{"compound": "SnAu2InBi", "space_group": "P3m1", "method": "DFT-LDA", "remark": "doubtful: it includes the strain energy of another functional's geometry", "ΔE_f [eV/atom]": 0.1}